We ran r²SCAN on Ta3NbC in C2/m, No. 12 and found that its shortest distance between two atoms is 2.124 Å.
We ran r²SCAN on a neutral missing In atom (v_In) in AuAgIn in I4mm, No. 107 (27-atom cell) and found that its density of states within about 0.4 eV of the Fermi level is 0.307 states/eV per atom.